DFT results

QSGW gives C2SiZr [P3m1, No. 156] ((0001) plane strained biaxially by +2.4%, remaining dimensions unchanged) a calculated minimum direct band gap of 1.562 eV.
r2SCAN meta-GGA predicts that AgAlMo3Ti3 [R3, No. 146] has an average DOS within approximately ±0.2 eV of the Fermi level of 1.104 states/eV per atom.
DFT (PBEsol) gives Lu2MoO6 [I-42m, No. 121] a Voigt–Reuss–Hill shear modulus of 45.98 GPa, a Young's modulus (Voigt–Reuss–Hill average) of 124.5 GPa, an elastic tensor component C11 of 177.3 GPa, an elastic tensor component C12 of 125.4 GPa and an elastic tensor component C13 of 110.4 GPa.
MS0 gives AgAuCu2Sn2 [I4mm, No. 107] (under +5.4% shear between [110] and [001]) an average DOS within approximately ±0.2 eV of the Fermi level of 0.304 states/eV per atom.